| formula | space group | theory | result |
|---|---|---|---|
| Zr4ZnAl | I422 | DFT-r2SCAN | formation energy from the elements -0.3 eV atom⁻¹ |
| Rb3Na3CdBr8 | R-3m | r2SCAN+rVV10 | ⟨q_Bader⟩(Rb) 0.83 e; ⟨q_Bader⟩(Na) 0.88 e; ⟨q_Bader⟩(Cd) 1.09 e; ⟨q_Bader⟩(Br) -0.78 e |